Compound  Symmetry  System  Method  Vertical relaxation of surface scandium (negative towards the centre of the slab) [Å]
ordered ScSe0.25S0.75 (201)  Cmmm  terminated by Sc over Sc2SeS3  DFT-r2SCAN  -0.24